Computed values

Calculations on AuCrTe₂ (Cm) with r²SCAN (remark: not the ground state) yield an average nearest-neighbor distance at the 5-coordinate Au site of 2.812 Å.
Calculations on LuAuSSe (C2/m) with GGA-PBEsol yield an average nearest-neighbor distance at the 5-coordinate Au site of 2.655 Å.